At the transition-state theory on r2SCAN+rVV10 level, MoOCl4 adsorbed on a full inhibitor layer of butylphosphonic acid (bound by BuPO3H2 + OH* → PC4H10O3* + H2O; 3.4 per nm²), less one molecule per cell, on a-SiO2 (4.1 OH/nm²) (cell footprint 1.45 nm²) (remark: not checked against measurements; one patch of a glass that a learned potential made; the slab has a lower form; with estimated vibrations) shows a Arrhenius activation energy of molecular desorption (400 °C) of 1.35 eV, a log10 of the prefactor of molecular desorption in s⁻¹ (400 °C) of 18.1, a log10 of the rate constant of molecular desorption in s⁻¹ (250 °C) of 5.0, a log10 of the rate constant of molecular desorption in s⁻¹ (400 °C) of 8.0 and a log10 of the rate constant of molecular desorption in s⁻¹ (550 °C) of 9.8.